Simulation summary

## gaseous InMe2(OtBu), name: (tert-butoxo)dimethylindium
ωB97X-D3(BJ) results
Hirshfeld charge on In: 0.64 e
stockholder (Hirshfeld) charge on each methyl ligand: -0.16 e
Hirshfeld partial charge of the tert-butoxo ligand: -0.31 e

## gaseous In(allyl)Me2⁺, doublet, cation of: (allyl)dimethylindium
ωB97X-D3(BJ) results
Hirshfeld charge on In: 0.74 e
Hirshfeld charge of the allyl group: 0.34 e
stockholder (Hirshfeld) charge on each methyl ligand: -0.04 e
integrated spin density on the In atom (Hirshfeld partitioning): 0.08
Hirshfeld spin population on the allyl ligand: 0.91
Hirshfeld spin population per CH3 ligand: 0.01

## gaseous InCl2(OtBu), name: (tert-butoxo)dichloroindium
ωB97X-D3(BJ) results
Hirshfeld charge on In: 0.69 e
q_Hirshfeld per Cl atom: -0.24 e
Hirshfeld partial charge of the tert-butoxo ligand: -0.21 e

## gaseous In(NHMe)3⁺, doublet, cation of: tris(methylamido)indium
ωB97X-D3(BJ) results
Hirshfeld charge on In: 0.81 e
least positive Hirshfeld charge on one methylamido ligand: -0.08 e
most positive Hirshfeld charge on one methylamido ligand: 0.36 e
integrated spin density on the In atom (Hirshfeld partitioning): 0.02
lowest Hirshfeld spin population on one methylamido ligand: 0.01
highest Hirshfeld spin population on one methylamido ligand: 0.96

## gaseous InCl2Br⁺, doublet, cation of: bromodichloroindium
ωB97X-D3(BJ) results
Hirshfeld charge on In: 0.83 e
Hirshfeld q_min(Cl): -0.05 e
max. Hirshfeld charge on one Cl atom: 0.01 e
Hirshfeld charge on Br: 0.21 e
integrated spin density on the In atom (Hirshfeld partitioning): 0.01
minimum Hirshfeld atomic spin population ρs(Cl): 0.00

## gaseous InCl2(OSiMe3)⁺, doublet, cation of: dichloro(trimethylsiloxo)indium
ωB97X-D3(BJ) results
Hirshfeld charge on In: 0.80 e
Hirshfeld q_min(Cl): -0.17 e
max. Hirshfeld charge on one Cl atom: -0.14 e
Hirshfeld charge on the trimethylsiloxo ligand: 0.51 e
integrated spin density on the In atom (Hirshfeld partitioning): 0.00
Hirshfeld spin population per Cl atom: 0.00

## gaseous InMe(SiH3), name: methyl(silyl)indium
ωB97X-D3(BJ) results
Hirshfeld charge on In: 0.32 e
total Hirshfeld charge of the methyl group: -0.19 e
silyl Hirshfeld charge: -0.12 e
integrated spin density on the In atom (Hirshfeld partitioning): 0.69
Hirshfeld-partitioned spin population of the methyl fragment: 0.12
SiH3 group spin population (Hirshfeld): 0.19

## gaseous InCl2(NiPr2)⁻, doublet, anion of: dichloro(diisopropylamido)indium
ωB97X-D3(BJ) results
Hirshfeld charge on In: 0.27 e
q_Hirshfeld per Cl atom: -0.42 e
Hirshfeld charge on the diisopropylamido ligand: -0.43 e
integrated spin density on the In atom (Hirshfeld partitioning): 0.64
Hirshfeld spin population per Cl atom: 0.09
Hirshfeld spin population on the diisopropylamido ligand: 0.17

## gaseous InMe(OH2)⁻, doublet, in loosely held pieces, anion of: aqua(methyl)indium
ωB97X-D3(BJ) results
Hirshfeld charge on In: -0.43 e
integrated spin density on the In atom (Hirshfeld partitioning): 0.88

## gaseous In(allyl)⁺, doublet, cation of: (allyl)indium
ωB97X-D3(BJ) results
Hirshfeld charge on In: 0.71 e
Hirshfeld charge of the allyl group: 0.29 e
integrated spin density on the In atom (Hirshfeld partitioning): 0.10
Hirshfeld spin population on the allyl ligand: 0.90

## gaseous InH2(OiPr)⁺, doublet, cation of: dihydrido(isopropoxo)indium
ωB97X-D3(BJ) results
Hirshfeld charge on In: 0.74 e
partial charge (Hirshfeld) per terminal H on the central In: -0.06 e
Hirshfeld charge on the isopropoxide ligand: 0.38 e
integrated spin density on the In atom (Hirshfeld partitioning): 0.01
spin population (Hirshfeld) of each terminal hydrogen attached to the central indium: 0.01
Hirshfeld fragment spin of the propan-2-olato ligand: 0.97

## gaseous In(C5Me5)Me2⁻, doublet, rearranged, anion of: dimethyl(pentamethylcyclopentadienyl)indium
ωB97X-D3(BJ) results
Hirshfeld charge on In: 0.25 e
integrated spin density on the In atom (Hirshfeld partitioning): 0.64

## gaseous InMe2(NEtMe)⁻, doublet, anion of: (ethylmethylamido)dimethylindium
ωB97X-D3(BJ) results
Hirshfeld charge on In: 0.17 e
stockholder (Hirshfeld) charge on each methyl ligand: -0.34 e
net charge on the NEtMe moiety from Hirshfeld population analysis: -0.48 e
integrated spin density on the In atom (Hirshfeld partitioning): 0.69
Hirshfeld spin population per CH3 ligand: 0.09
sum of Hirshfeld atomic spin populations over the ethylmethylamido ligand: 0.12

## gaseous InMe2(OAc)⁺, doublet, cation of: (acetato)dimethylindium
ωB97X-D3(BJ) results
Hirshfeld charge on In: 0.82 e
least positive Hirshfeld charge on one methyl ligand: 0.04 e
q_max (Hirshfeld, single CH3 ligand): 0.25 e
Hirshfeld charge on the acetato ligand: -0.11 e
integrated spin density on the In atom (Hirshfeld partitioning): 0.13
lowest methyl ligand spin population (Hirshfeld): 0.09

## gaseous In(SiH3)⁺, doublet, cation of: (silyl)indium
ωB97X-D3(BJ) results
Hirshfeld charge on In: 0.72 e
silyl Hirshfeld charge: 0.28 e
integrated spin density on the In atom (Hirshfeld partitioning): 0.51
SiH3 group spin population (Hirshfeld): 0.49

## gaseous InMe(acac)⁺, singlet, cation of: (acetylacetonato)(methyl)indium
ωB97X-D3(BJ) results
Hirshfeld charge on In: 0.90 e
total Hirshfeld charge of the methyl group: 0.04 e
Hirshfeld charge on the 2,4-pentanedionato ligand: 0.07 e

## gaseous InMe2(iBu)⁺, doublet, cation of: isobutyldimethylindium
ωB97X-D3(BJ) results
Hirshfeld charge on In: 0.73 e
stockholder (Hirshfeld) charge on each methyl ligand: -0.04 e
Hirshfeld charge on the isobutyl ligand: 0.34 e
integrated spin density on the In atom (Hirshfeld partitioning): 0.14
Hirshfeld spin population per CH3 ligand: 0.04
Hirshfeld spin population on the isobutyl ligand: 0.77

## gaseous InH3(PMe3), name: trihydrido(trimethylphosphine)indium
ωB97X-D3(BJ) results
Hirshfeld charge on In: 0.18 e
partial charge (Hirshfeld) per terminal H on the central In: -0.18 e
Hirshfeld charge on the trimethylphosphine ligand: 0.35 e

## gaseous In(hmds)⁺, doublet, cation of: (bis(trimethylsilyl)amido)indium
ωB97X-D3(BJ) results
Hirshfeld charge on In: 0.55 e
Hirshfeld charge on the bis(trimethylsilyl)amido ligand: 0.45 e
integrated spin density on the In atom (Hirshfeld partitioning): 0.02
Hirshfeld spin population on the bis(trimethylsilyl)amido ligand: 0.98

## gaseous InHBr⁺, singlet, cation of: bromohydridoindium
ωB97X-D3(BJ) results
Hirshfeld charge on In: 0.96 e
Hirshfeld charge on H: 0.01 e
Hirshfeld charge on Br: 0.03 e

## gaseous InCl3(OH2)⁻, doublet, in loosely held pieces, anion of: aquatrichloroindium
ωB97X-D3(BJ) results
Hirshfeld charge on In: 0.27 e
Hirshfeld q_min(Cl): -0.40 e
max. Hirshfeld charge on one Cl atom: -0.37 e
integrated spin density on the In atom (Hirshfeld partitioning): 0.69
minimum Hirshfeld atomic spin population ρs(Cl): 0.10
highest Cl Hirshfeld spin population: 0.11

## gaseous InCl(NH2)2⁻, doublet, anion of: diamidochloroindium
ωB97X-D3(BJ) results
Hirshfeld charge on In: 0.21 e
Hirshfeld charge on Cl: -0.49 e
lowest Hirshfeld charge on a single amido ligand: -0.37 e
most positive Hirshfeld (stockholder) charge on any NH₂ ligand: -0.35 e
integrated spin density on the In atom (Hirshfeld partitioning): 0.69
integrated spin density on the Cl atom (Hirshfeld partitioning): 0.07

## gaseous InMe(SMe)⁺, singlet, cation of: (methanethiolato)(methyl)indium
ωB97X-D3(BJ) results
Hirshfeld charge on In: 0.87 e
total Hirshfeld charge of the methyl group: 0.04 e
Hirshfeld charge on the methanethiolato ligand: 0.08 e

## gaseous InMe2(Me-amd), name: (N,N'-dimethylacetamidinato)dimethylindium
ωB97X-D3(BJ) results
Hirshfeld charge on In: 0.58 e
stockholder (Hirshfeld) charge on each methyl ligand: -0.19 e
Hirshfeld charge on the N,N'-dimethylacetamidinato ligand: -0.18 e